dehydrated a-SiO2 surface carrying free OH groups (1.4 per nm²) alongside strained, exposed Si atoms, N atom (bonded to 2 C and Ta, and to Si of the surface; one of 2 alike) of intact adsorbed Ta(NMe2)5, at a coverage of 0.69/nm² / r²SCAN ΔSCF on r²SCAN+rVV10 geometries (remark: its lab check passed, but had no case like this; one small patch, and a learned potential made the glass; the surface is metastable, as it has a lower form; at best metastable, as a reacted form is lower) / binding energy Eb of the nitrogen 1s level with respect to the vacuum level of the surface without adsorbates (calibrated to one measured line): 404.47 eV
clean (10-10) surface of AlN, surface N atom (bonded to 3 Al, and to Hf of the adsorbate; level with the adsorbate-free surface's top heavy atom) beside reacted Hf(NEtMe)4 (split into C9H24HfN3 (on Al and N) and C3H8N (on Al)), at a coverage of 0.59/nm² / HSE06 ΔSCF on r²SCAN+rVV10 geometries (remark: its lab check passed, but had no case like this; other products may be lower) / binding energy Eb of the nitrogen 1s level with respect to the vacuum level of the surface without adsorbates (calibrated to one measured line): 400.98 eV / N 1s BE shift from the substrate signal: -0.14 eV
clean (100) surface of TiN, surface N atom (bonded to 5 Ti, and to Mg of the adsorbate; 0.1 Å above the adsorbate-free surface's top heavy atom) beside intact adsorbed MgCp2, at a coverage of 0.86/nm² / r²SCAN ΔSCF on r²SCAN+rVV10 geometries (remark: its lab check passed, but had no case like this; partly dissociated, with a bond stretched by over 18%) / EB(N 1s) (EF = 0, calibrated to one experimental line): 397.14 eV / N 1s BE shift from the substrate signal: -0.08 eV / N 1s BE shift from the substrate line (initial-state part only): -0.06 eV / final-state contribution to the N 1s core-level shift relative to the substrate peak: -0.02 eV
hydroxylated anatase TiO2(001) surface (4.7 terminal OH/nm²), N atom (in C4H13N2Si; bonded to 2 C and Si; accepting an H bond from O) of the adsorbed product of the step O-H* + SiH(NMe2)3 → O-SiH(NMe2)2* + HNMe2, at a coverage of 0.78/nm² / r²SCAN ΔSCF on r²SCAN+rVV10 geometries (remark: its lab check passed, but had no case like this; the real surface's full reconstruction is left out; the product may have lower forms) / binding energy Eb of the nitrogen 1s level with respect to the vacuum level of the surface without adsorbates (calibrated to one measured line): 404.35 eV
surface-hydroxylated m-HfO2(001) (7.6 OH_br/nm²), N atom (bonded to 2 C and Hf, and to Hf of the surface) of intact adsorbed HfCp(NMe2)3, at a coverage of 0.95/nm² / r²SCAN ΔSCF on r²SCAN+rVV10 geometries (remark: its lab check passed, but had no case like this; partly dissociated, with a bond stretched by over 18%; at best metastable, as a reacted form is lower) / binding energy Eb of the nitrogen 1s level with respect to the vacuum level of the surface without adsorbates (calibrated to one measured line): 402.57 eV
pristine ruthenium (0001) substrate, N atom (bonded to 2 C and Zr, and to Ru of the surface; one of 3 alike) of intact adsorbed Zr(NEtMe)4, at a coverage of 0.63/nm² / r²SCAN ΔSCF on r²SCAN+rVV10 geometries (remark: its lab check passed, but had no case like this) / EB(N 1s) (EF = 0, calibrated to one experimental line): 398.53 eV
β-Si3N4 (0001) with surface densities of 6.0 nm⁻² for NH2 and 6.0 nm⁻² for NH, N atom (in a molecule with no bond to the surface; bonded to 2 C and Ta; N-C 1.45 to 1.46 Å, N-Ta 1.98 Å) of intact adsorbed Ta(NMe2)5, at a coverage of 0.67/nm² / HSE06 ΔSCF on r²SCAN+rVV10 geometries (remark: its lab check passed, but had no case like this) / binding energy Eb of the nitrogen 1s level with respect to the vacuum level of the surface without adsorbates (calibrated to one measured line): 402.41 eV / N 1s BE shift from the substrate signal: 1.98 eV
uncovered, distorted (100) face of TaN in its cubic phase, surface N atom (bonded to 5 Ta, and to Zr of the adsorbate; 0.6 Å below the adsorbate-free surface's top heavy atom) beside intact adsorbed ZrCl4, at a coverage of 0.65/nm² / r²SCAN ΔSCF on r²SCAN+rVV10 geometries (remark: its lab check passed, but had no case like this; the thin slab distorts; the surface is metastable, as it has a lower form; the slab is probably too thin, so it may be 0.4 eV off) / EB(N 1s) (EF = 0, calibrated to one experimental line): 398.07 eV / N 1s BE shift from the substrate signal: -0.35 eV / N 1s BE shift from the substrate line (initial-state part only): -0.39 eV / final-state contribution to the N 1s core-level shift relative to the substrate peak: 0.04 eV